Calculated properties

Zn4SeS2Te (Cm, no. 8)
functional: HISS
volume: 22.5 Å³ per atom

delafossite PdCoO2 (R-3m)
functional: PET-OMat-S (machine-learned potential)
volume: 10.5 Å³ per atom